First-principles data

Formula  Symmetry  System  Method  Longest Zn–neighbour distance in the first coordination sphere [Å]  Volume change [%]
orthorhombic ZnSiN2  Pna2_1, orthorhombic  at p = 15 GPa  r2SCAN meta-GGA  2.006  -5.938